MgTaCo$_{2}$ intermetallic (P4/mmm), +1.6% biaxial strain in the (001) plane
functional: r2SCAN+rVV10
V/N: 14.5 A^3/atom